First-principles data

* trigonal niobium subnitride (Nb2N) (P-31m), Cu solute, rich limits from the elemental reference phases or the onset of spontaneous vacancy formation, neglecting secondary compound phases: RPBE on r2SCAN geometries (remark: not checked against measurements) activation energy for interstitial diffusion at equilibrium under Nb-rich conditions, referenced to the most stable site 2.99 eV, activation energy for interstitial diffusion at equilibrium under N-rich conditions, referenced to the most stable site 4.21 eV
* cubic cobalt disilicide (CoSi2) (Fm-3m), Na solute, rich limits from the elemental reference phases or the onset of spontaneous vacancy formation, neglecting secondary compound phases: RPBE on r2SCAN geometries (remark: not checked against measurements) activation energy for interstitial diffusion at equilibrium under Co-rich conditions, referenced to the most stable site 2.57 eV, activation energy for interstitial diffusion at equilibrium under Si-rich conditions, referenced to the most stable site 2.17 eV
* cubic titanium(IV) carbide (TiC) (Fm-3m), Pt solute, rich limits from the elemental reference phases or the onset of spontaneous vacancy formation, neglecting secondary compound phases: RPBE on r2SCAN geometries (remark: not checked against measurements) activation energy for interstitial diffusion at equilibrium under Ti-rich conditions, referenced to the most stable site 6.22 eV, activation energy for interstitial diffusion at equilibrium under C-rich conditions, referenced to the most stable site 6.72 eV
* cubic hafnium(III) nitride (HfN) (Fm-3m), Co solute, rich limits from the elemental reference phases or the onset of spontaneous vacancy formation, neglecting secondary compound phases: PBEsol on r2SCAN geometries (remark: not checked against measurements) activation energy for interstitial diffusion at equilibrium under Hf-rich conditions, referenced to the most stable site 4.83 eV, activation energy for interstitial diffusion at equilibrium under N-rich conditions, referenced to the most stable site 5.14 eV
* hexagonal tantalum(III) nitride (TaN) (P-6m2), Si solute, rich limits from the elemental reference phases or the onset of spontaneous vacancy formation, neglecting secondary compound phases: r²SCAN (remark: not checked against measurements) activation energy for interstitial diffusion at equilibrium under Ta-rich conditions, referenced to the most stable site 8.28 eV, activation energy for interstitial diffusion at equilibrium under N-rich conditions, referenced to the most stable site 10.17 eV
* orthorhombic titanium disilicide (TiSi2) (Fddd), Mn solute, rich limits from the elemental reference phases or the onset of spontaneous vacancy formation, neglecting secondary compound phases: r²SCAN (remark: not checked against measurements) activation energy for interstitial diffusion at equilibrium under Ti-rich conditions, referenced to the most stable site 2.53 eV, activation energy for interstitial diffusion at equilibrium under Si-rich conditions, referenced to the most stable site 3.14 eV
* hexagonal pentatitanium trisilicide (Ti5Si3) (P6_3/mcm), Cu solute, rich limits from the elemental reference phases or the onset of spontaneous vacancy formation, neglecting secondary compound phases: optB86b-vdW on r2SCAN geometries (remark: not checked against measurements) activation energy for interstitial diffusion at equilibrium under Ti-rich conditions, referenced to the most stable site 1.34 eV, activation energy for interstitial diffusion at equilibrium under Si-rich conditions, referenced to the most stable site 0.96 eV
* cubic tungsten mononitride (WN) (Pm-3m), Zn solute, rich limits from the elemental reference phases or the onset of spontaneous vacancy formation, neglecting secondary compound phases: RPBE on r2SCAN geometries (remark: not checked against measurements) activation energy for interstitial diffusion at equilibrium under W-rich conditions, referenced to the most stable site 4.82 eV, activation energy for interstitial diffusion at equilibrium under N-rich conditions, referenced to the most stable site 4.82 eV